DFT results

## BaMgGe (P4/nmm)
r2SCAN meta-GGA results
energy relative to the most stable decomposition products: -102 meV atom⁻¹
Fermi-level density of states: 0.08 per eV per atom

## PdHf₈Ge₄Te₈ (R3m)
r2SCAN meta-GGA results
bulk elastic modulus: 35 GPa